Simulation summary

tetragonal Rb2NbSeBr4Cl [I4mm] by PBEsol (remark: doubtful) → mean electronic relative permittivity 4.475, long-wavelength refractive index (mean over directions) 2.115
tetragonal Pd7In [I4/mmm] by PBEsol+DMFT → largest lasting moment of a d shell in the paramagnet 0.086 μB, largest instantaneous moment of a d shell 0.705 μB, mass enhancement of the quasiparticles 1.156
orthorhombic Sc4Se3SCl4 [Fmm2], +2% biaxial strain parallel to (001) by LDA → volume 23 Å³ per atom
rhombohedral HgZrF6 [R-3] by PBEsol (remark: without LO-TO splitting) → top optical phonon 619 cm⁻¹
monoclinic InGa2N2Sb [Cm] by HSE06 → energy of formation 0.0 eV per atom
PbZn3Se2Te2 [Amm2], on the lattice of PbCd3Se2Te2 by r2SCAN (remark: without LO-TO splitting) → top optical phonon 162 cm⁻¹
tetragonal Mg3Rh4Al [P4/mmm] by r2SCAN → density of states within about 0.2 eV of the Fermi level 0.392 states/eV per atom
cinnabar (mercury sulfide) [P3_221], +1.5% [0001]/[1-100] shear strain by HISS → computed smallest direct gap 3.017 eV [measured: unstrained HgS (α (cinnabar, hexagonal), P3121): band gap 2.0 eV]
tetragonal WTi4C5 [I4/m] by HSE06 → density of states within about 0.2 eV of the Fermi level 0.213 states/eV per atom
tetragonal CsNaCdSe2 [I-4m2] by PET-OMat-S (machine-learned potential) → bulk modulus 18 GPa
monoclinic AlB3N3Sb [Cm] by PET-OMat-S (machine-learned potential) → energy of formation -0.4 eV per atom
AlSiCN [P3m1], -2.4% biaxial strain in the (0001) plane by PBEsol → volume 10 Å³ per atom
WMoSiGe3 [Cm] by HSEsol → computed band gap 0.0 eV
rhombohedral CsSbS2 [R-3m] by r2SCAN → energy of formation -0.8 eV per atom
trigonal In3Al3NP5 [P3m1] by N12 → energy of formation -0.2 eV per atom
hexagonal VNbC2 [P-6m2], lattice parameters set to TaNbC2 values by rMS-RPBEl → computed band gap 0.0 eV